Q: What does r2SCAN molecular dynamics give for the recoil ejection of OH from the surface of α-quartz SiO2(10-10) with 7.6 vicinal silanols per nm² (kick along the outward normal to the group OH as a whole, which has 1 O-Si bond to the surface and whose O lies 0.01 Å below the highest atom, 1.31 nm² cell at 0 K, one trajectory after a recoil of 7.778 eV)?
A: The outward z-displacement of OH at time 5.97 fs is 0.53 Å, the outward z-displacement of OH at time 13.09 fs is 1.06 Å, the outward z-displacement of OH at time 21.87 fs is 1.54 Å, the outward z-displacement of OH at time 33.87 fs is 2.03 Å, the outward z-displacement of OH at time 48.87 fs is 2.52 Å and the outward z-displacement of OH at time 66.87 fs is 3.01 Å.